Simulation summary

We ran LAK on ordered InBr₀.₂₅Cl₀.₂₅I₀.₅ (#8) (remark: doubtful: it includes the strain energy of another functional's geometry) and found that its energy of mixing from In2ClI and In2BrI in the C2/m structure is 1.688 meV/atom.